Task: estimate the vdW-DF2 result for Ti3Rh2Ag in P4/mmm.
Answer: spin polarisation near the Fermi level 2.14 % and largest spin moment on one atom 0.449 μB